[r2SCAN] Y2FeNi3P4 (P-4m2): nearest-neighbour Ni–P distance = 2.25 Å, nearest-neighbour Fe–P distance = 2.32 Å, nearest-neighbour Y–P distance = 2.97 Å